1. C7H5N3O (P21/c, no. 14): r2SCAN+rVV10 average QTAIM charge of C 0.40 e, average QTAIM charge of H 0.21 e, average QTAIM charge of O -0.74 e, average QTAIM charge of N -1.03 e
2. RbHg2F (Cmcm): r2SCAN + SOC spin-orbit-induced spin splitting in the valence band 0.00 meV, k-linear spin-splitting coefficient of the valence band 0.00 eV Å, spin splitting ΔCB 0.00 meV, spin-splitting strength α in the conduction band 0.00 eV Å